Computed values

Experiment gives VB2 (P6/mmm) a Young's modulus of 510 GPa.
Task: estimate the DFT (r2SCAN) result for AlB2-type VB2 (P6/mmm).
Answer: polycrystalline Young's modulus E 596 GPa, elastic stiffness c11 718 GPa, elastic stiffness c12 122 GPa, elastic stiffness c33 513 GPa and elastic stiffness c44 234 GPa

Task: estimate the DFT (r2SCAN) result for AgAuTe4 (P2/c).
Answer: polycrystalline Young's modulus E 45.9 GPa, isotropic Poisson ratio ν 0.253, elastic stiffness c11 59.0 GPa, elastic stiffness c12 22.6 GPa, elastic stiffness c13 21.9 GPa and elastic stiffness c33 75.3 GPa

In experiments on ZnAl2O4 (Fd-3m), the Young's modulus is 242 GPa (spinel, ceramic, fully dense).
Task: estimate the DFT (r2SCAN) result for gahnite (zinc aluminate).
Answer: polycrystalline Young's modulus E 282 GPa and isotropic Poisson ratio ν 0.280